Calculated properties

Q: What does DFT (PBE) give for SnRuBa2O6 (space group I4/mmm) (in the Sr2RuSnO6 lattice)?
A: The magnetic moment per atom is 0.20 μB per atom.

Q: What does DFT (PBE) give for molybdenum niobium nitride (MoNbN$_2$) (space group P4/mmm) (on the lattice of HfNbN2)?
A: The magnetic moment per atom is 0.00 μB per atom.

Q: What does r2SCAN meta-GGA give for TlCrVO5 (space group Pmn21)?
A: The magnetic moment per atom is 0.25 μB per atom.

Q: What does PW91 give for Ni (space group Fm-3m)?
A: The magnetic moment per atom is 0.62 μB per atom.
In the lab, it shows a saturation moment per atom of 0.61 μB (fcc, 0 K).